Simulation summary

- wurtzite aluminum nitride, Co incorporated on the Al sublattice (Co(Al)), growth conditions most conducive to defect formation: r2SCAN with HSE06 band edges energy of defect formation with the Fermi level at the gap centre 2.25 eV
- copper tungstate (CuWO4) (space group P-1), (01-1)-oriented surface, outermost layer O, subsurface Cu, from the bulk band edges: DFT-r2SCAN E_vac − E_VBM 6.6 eV
- orthorhombic bismuth tantalate, O vacancy defect (Vac(O)), atomic position 8e: 0.14, 0.7, 0.01: r2SCAN with HSE06 band edges (remark: further charges may be stable) transition level ε(2+/2-) measured from the VBM 3.52 eV, transition level ε(2+/2-) measured down from the CBM 0.94 eV
- LaIr3(01-12) slab (space group R-3m), outermost layer 3 Ir, subsurface La: DFT-r2SCAN surface energy γ 1.9 J/m2
- aluminum tetraoxycarbide (Al4CO4) (space group Cmc21), O interstitial (O(i)): DFT-HSE06 transition level ε(0/2-) measured from the VBM 3.49 eV, transition level ε(0/2-) measured down from the CBM 1.69 eV
- FeCo3Ga2(110) slab (space group P4/mmm), outermost layer FeCo3Ga2, subsurface FeCo3Ga2: DFT-r2SCAN surface energy γ 1.9 J/m2
- Ga2VMoO6(110) slab (space group C2/c), outermost layer O, subsurface V: r2SCAN+U local magnetic moment of the topmost V atoms 1.40 Bohr magnetons, local magnetic moment of the topmost Mo atoms 1.59 Bohr magnetons
- bronze-phase titanium dioxide, Ti vacancy defect (Vac(Ti)), 4i site at (0.19, 0, 0.78), under the growth conditions most favorable for the defect: r2SCAN with HSE06 band edges energy of formation for net charge +2 with the electron chemical potential at the VBM 3.43 eV, energy of formation for net charge +1 with the electron chemical potential at the VBM 3.96 eV, energy of formation for net charge 0 with the electron chemical potential at the VBM 5.38 eV, energy of formation for net charge -1 with the electron chemical potential at the VBM 7.41 eV, energy of formation for net charge -2 with the electron chemical potential at the VBM 9.51 eV, energy of formation for net charge -3 with the electron chemical potential at the VBM 11.86 eV
- AlAs, Ta migration by the interstitial mechanism, zinc-blende, charge +2, unpaired electrons: 3: DFT-HSE06 (remark: If the spin changes on the way, to 1 unpaired electrons, the barrier in r2SCAN could be as low as 2.27 eV; If the spin changes on the way, to 1 unpaired electrons, the barrier in HSE06 could be as low as 2.34 eV) migration energy for three-dimensional diffusion 2.54 eV
- strontium metavanadate (SrV2O6) (space group Pnma): DFT-r2SCAN first-neighbor distance r(V–O) 1.60 Å, first-neighbor distance r(Sr–O) 2.56 Å
- Ba4NiRhZn2(0001) slab (space group P-6m2), outermost layer Ba, subsurface NiZn: r2SCAN+rVV10 work function 2.5 eV
- KPO3 (space group P21/c), interstitial Li: DFT-HSE06 (remark: further charges may be stable) transition level ε(+/0) measured from the VBM 6.06 eV, transition level ε(+/0) measured down from the CBM 0.98 eV